{"compound": "the reaction SiH4* → SiH3* + H* on Co/Si-terminated CoSi(100) precovered with 1.3 iPr-amd per nm²", "system": "1.56 nm² cell, iPr-amd: N,N'-diisopropylacetamidinate", "method": "harmonic transition-state theory on r2SCAN+rVV10//rev-vdW-DF2", "remark": "the same calculation in rev-vdW-DF2 missed its lab check on clean surfaces' barriers; it may split as it lands; the saddle has no imaginary mode on a rigid slab; the saddle is mainly another motion than the bond's breaking; the slab's lower magnetic state isn't used", "log10(kf/s⁻¹) at 200 °C": 12.1, "log10(kf/s⁻¹) at 300 °C": 12.2, "log10(kf/s⁻¹) at 400 °C": 12.2}